Task: estimate the r2SCAN meta-GGA result for B19 TiPd (Pmma) (-3.6% uniaxial strain along [100], other dimensions held).
Answer: mean distance to the nearest neighbour 2.657 Å, shortest distance from Ti to its first shell of neighbours 2.657 Å and longest distance from Ti to its first shell of neighbours 2.949 Å

Task: estimate the PET-OMat-S (machine-learned potential) result for CuAu-ordered GaP₀.₅As₀.₅ (+2% biaxial strain parallel to (001)).
Answer: energy relative to the unstrained cell 5.947 meV/atom and mean in-plane stress, positive in tension 2.084 GPa

Task: estimate the HSE06+D3 result for C₂As₂F₁₂N₂Te₄ (P2₁/c) (at p = 2 GPa).
Answer: longest distance from N to its first shell of neighbours 1.153 Å and change in volume -10.44 %

Q: What does r2SCAN meta-GGA give for HfTiMoPd (P4mm)?
A: The volume is 16.9 Å³/atom.

Q: What does SevenNet-0 (machine-learned potential) give for TiMo₅Ge₂ (P4̄m2) (at p = 4 GPa)?
A: The volume is 15.0 Å³/atom.

Q: What does r2SCAN+D3(BJ) give for RbVOBr₄ (C2)?
A: The density is 4.032 g/cm³, the mean distance to the nearest neighbour is 2.334 Å and the β of the conventional cell is 108.8 °.

Q: What does r2SCAN meta-GGA give for Ga5NAs2Sb2 (R3m)?
A: The volume is 22.8 Å³/atom.

Q: What does PET-OMAD-S (machine-learned potential) give for Sr₂ZnAg₄Ga₃ (P4̄m2)?
A: The bulk modulus is 61 GPa.

Q: What does revTPSS give for CaPAsO6 (P312) (on the lattice of CaSbAsO6)?
A: The mean electron mass is 0.45 m_e.

Task: estimate the PBEsol+DMFT result for TiW₃S₄Se₄ (P3m1).
Answer: largest lasting moment of a d shell in the paramagnet 0.051 μB, largest instantaneous moment of a d shell 1.491 μB and mass enhancement of the quasiparticles 1.063

Q: What does DFT (PBEsol) give for Zr₂FeIr₂CoAl₂ (P4̄m2) ([001] axis strained uniaxially by +1.5%)?
A: The net moment is 0.09 μB/atom.

Q: What does r2SCAN meta-GGA give for Mn4Co3Pt (P4/mmm)?
A: The longitudinal speed of sound in a polycrystal is 5.789 km/s, the transverse speed of sound in a polycrystal is 3.224 km/s and the elastic Debye temperature is 462.0 K.

Task: estimate the HSE06 hybrid DFT result for Cu₂BiSbS₂Cl₄ (Amm2).
Answer: onset of strong absorption (10 per μm) 2.372 eV, reflectance at 589 nm 25.61 %, refractive index at 589 nm 3.031, extinction coefficient at 589 nm 0.224, refractive index at 193 nm 2.488 and extinction coefficient at 193 nm 2.064

Task: estimate the DSH result for C₅H₅NO (P4₁2₁2) (at p = 2 GPa).
Answer: theoretical band gap 5.92 eV

Task: estimate the r2SCAN meta-GGA result for Co₃PtPd (R3m) (moments aligned ferromagnetically).
Answer: density of states within about 0.4 eV of the Fermi level 0.902 states/eV per atom, spin polarisation near the Fermi level -67.41 % and largest spin moment on one atom 2.094 μB

Q: What does HISS give for hexagonal SrNiO3 (P63/mmc) (+3% uniaxial strain along [1-100])?
A: The theoretical band gap is 3.73 eV.